First-principles data

orthorhombic AlMoP (Fdd2, No. 43) | DFT-r2SCAN | net magnetization: 0.0 Bohr magnetons per atom